Computed values

Q: What does HSE06-D3(BJ) on r²SCAN+rVV10 geometries give for a parallel bilayer of Bi2SeTe2 in AbCaB AbCaB stacking (sites lettered from the bottom, anions in capitals) (remark: not checked against measurements; sensitive to the layer spacing, which this method didn't relax)?
A: The energy relative to AbCaB CaBcA stacking is 53.57 meV per unit cell.